Computed values

MgMoCu2 (space group P4/mmm) was studied in r²SCAN, where its formation enthalpy equals 0.15 eV/atom.
BeSe2Zn (space group Pmn21, orthorhombic) was studied in HSE (remark: doubtful: it includes the strain energy of another functional's geometry), where its formation enthalpy equals -0.88 eV/atom.
Within PET-MAD-S 1.6 (machine-learned potential), NaLiCa2SbP (space group Pm) is found to have a formation enthalpy of -0.99 eV/atom.
Ag4I5Li (space group R-3m, rhombohedral) was studied in GGA-PBEsol, where its formation enthalpy equals -0.51 eV/atom.
Ca2GeS4Sn (space group P2/m, monoclinic) was studied in SevenNet-l3i5 (machine-learned potential), where its formation enthalpy equals -1.13 eV/atom.
AlGaIn2Te4 (space group C2, monoclinic) was studied in DFT-LDA (remark: doubtful: it includes the strain energy of another functional's geometry), where its formation enthalpy equals -0.18 eV/atom.
Within MS2, KAg2SbCl6 (space group R-3) (remark: doubtful: it includes the strain energy of another functional's geometry) is found to have a formation enthalpy of -0.92 eV/atom.
MgO2Zn (space group Pmn21, orthorhombic) was studied in TPSS, where its formation enthalpy equals -2.05 eV/atom.
Within HSE, Al2GaN5Sc2 (space group R3m, rhombohedral) is found to have a formation enthalpy of -1.31 eV/atom.
Within GGA-PBEsol, Al3Cu2Sr (space group P6/mmm, hexagonal) is found to have a formation enthalpy of -0.30 eV/atom.
Ga3P2As (space group Pmn21) was studied in PET-OMAD-S (machine-learned potential), where its formation enthalpy equals -0.37 eV/atom.
Within DFT-LDA, Mg2Na2O7Si2 (space group P-31m, trigonal) (remark: doubtful: it includes the strain energy of another functional's geometry) is found to have a formation enthalpy of -2.96 eV/atom.
Within HSE, C4HfNbSi2 (space group P3m1, trigonal) is found to have a formation enthalpy of -0.03 eV/atom.
IrNaS2 (space group R-3m, rhombohedral) was studied in optB88-vdW, where its formation enthalpy equals -0.85 eV/atom.
Within PET-OMat-S (machine-learned potential), CaLa2Ru (space group P4/mmm, tetragonal) is found to have a formation enthalpy of -0.08 eV/atom.
Within WC, MgLaAgAu (space group R3m) is found to have a formation enthalpy of -0.52 eV/atom.
Na3AsS4 (space group I-43m) was studied in GGA-PBEsol, where its formation enthalpy equals -0.78 eV/atom.
Within PET-OMAD-S (machine-learned potential), MgTe3Zn2 (space group P3m1, trigonal) is found to have a formation enthalpy of -0.53 eV/atom.
NbO4Sb (space group I41/a, tetragonal) was studied in r2SCAN+rVV10, where its formation enthalpy equals -2.19 eV/atom.
potassium cyanamide (K2CN2) (space group C2/m, monoclinic) was studied in HSE, where its formation enthalpy equals -0.50 eV/atom.
AsAu2Cs3KP (space group Pm, monoclinic) was studied in MS1, where its formation enthalpy equals -0.51 eV/atom.
Within vdW-DF3-opt2, LiInSeS (space group I212121) is found to have a formation enthalpy of -0.96 eV/atom.
NiRhSr (space group Imma, orthorhombic) was studied in AM05 (remark: doubtful: it includes the strain energy of another functional's geometry), where its formation enthalpy equals -0.08 eV/atom.
Ag3CuNi2Sn2 (space group Amm2) was studied in MS-PBEl (remark: doubtful: it includes the strain energy of another functional's geometry), where its formation enthalpy equals 0.04 eV/atom.